Compound, Case, Method, Remark, Result
amorphous InGaZnO4, "Zn atom (bonded to 4 O; 2.94 Å from the defect) at an O vacancy holding one H (charge +1; as H on metal; the missing O was bonded to 1 In, 1 Ga and 1 Zn; nearest metals Ga at 2.0 Å, Zn at 2.0 Å, In at 2.5 Å, Zn at 3.2 Å and In at 3.4 Å)", HSE06 on r²SCAN geometries, "such values missed their lab check; a learned potential made the glass; the sign means little, as η is near 1", quadrupole coupling C_Q of ⁶⁷Zn -20.8 MHz
amorphous InGaZnO_x (In/Ga/Zn molar ratio 1/1/2), "Zn atom (bonded to 4 O; 3.18 Å from the defect) at interstitial H (charge +1; as a hydroxyl; nearest metals Zn at 2.6 Å, In at 2.6 Å, In at 2.8 Å, Zn at 2.8 Å and Ga at 3.0 Å)", HSE06 on r²SCAN geometries, such values missed their lab check; a learned potential made the glass, quadrupole coupling C_Q of ⁶⁷Zn 27.5 MHz
amorphous Ga-Zn oxide (Ga:Zn = 1:5), "Zn atom (bonded to 4 O at 1.90 to 2.01 Å) (the higher in coupling of 2 such), defect-free, quenched sample 2", HSE06 on r²SCAN geometries, such values missed their lab check; a learned potential made the glass, quadrupole coupling C_Q of ⁶⁷Zn -13.1 MHz
amorphous InGaZnO_x (In/Ga/Zn molar ratio 5/1/3), "Zn atom (bonded to 4 O; 3.59 Å from the defect) at an O vacancy (charge 0; the missing O was bonded to 2 In, 1 Ga and 1 Zn; nearest metals In at 1.6 Å, In at 2.0 Å, Zn at 2.5 Å, Ga at 2.8 Å and Zn at 3.6 Å)", r2SCAN meta-GGA, such values missed their lab check; a learned potential made the glass, quadrupole coupling C_Q of ⁶⁷Zn 13.9 MHz; field-gradient asymmetry η 0.74